DFT results

## Ga<sub>4</sub>AlN<sub>2</sub>As<sub>3</sub> (R3m)
LDA results
energy of formation: -0.3 eV per atom

## Ba<sub>2</sub>MgB<sub>2</sub>O<sub>6</sub> (R-3m)
HSE06@PBE results
calculated band gap: 6.7 eV

## Mg<sub>2</sub>Cr<sub>2</sub>O<sub>7</sub> (C2/m), two-up, one-down spin sequence
GAM results
net moment: 0.1 μB per atom

## WHf<sub>2</sub>SSe<sub>5</sub> (Cm), in the VHf<sub>2</sub>SSe<sub>5</sub> lattice
HSE06+D3(BJ) results
calculated band gap: 0.0 eV